Simulation summary

Y3Ni4Sn2 [C2/m]; r2SCAN; CIELAB lightness L* 77; a* (CIELAB colour) 1; CIE b* 7; chroma in the CIE L*a*b* colour space 7
Pt3CuB [C2/m]; r2SCAN; CIELAB lightness L* 81; a* (CIELAB colour) -1; CIE b* 10; chroma in the CIE L*a*b* colour space 10
Y6Rh2In [Immm]; r2SCAN; CIELAB lightness L* 79; a* (CIELAB colour) -4; CIE b* 5; chroma in the CIE L*a*b* colour space 7
Mg3Pt2 [C2/m]; r2SCAN; CIELAB lightness L* 86; a* (CIELAB colour) 2; CIE b* 4; chroma in the CIE L*a*b* colour space 4